First-principles data

| crystal | space group | case | theory | mean atomic volume [Å³/atom] |
|---|---|---|---|---|
| Ca4As2ClI | R-3m | R-3m ordered phase, 40% dissimilar pairs | MACE-MPA-0 (machine-learned potential) | 29.8 |
| ScCa2TaO6 | Fm-3m | - | MACE-MPA-0 (machine-learned potential) | 13.2 |